Calculated properties

PET-OMat-S (machine-learned potential) predicts that the (111) surface plane of UCs2Br6 [Fm-3m] (6.4 Å film) has a surface energy per unit area of 0.03 J/m^2.
SevenNet-l3i5 (machine-learned potential) predicts that the (110) surface of BNbO4 [F-43m] (8.1 Å film) has a surface energy per unit area of 1.84 J/m^2.